GGA-PBEsol predicts that ordered Cd₀.₇₅Zn₀.₂₅Te (Amm2, orthorhombic) has a formation energy of -0.38 eV per atom. r²SCAN gives ZrHgTe2 (R-3m) a formation energy of -0.77 eV per atom. r²SCAN predicts that Mo₂Ti₂C₃ (C2/m, monoclinic) has a formation energy of -0.67 eV per atom. r²SCAN predicts that Zn₂MgAs₂ (P3̄m1, trigonal) has a formation energy of -0.44 eV per atom.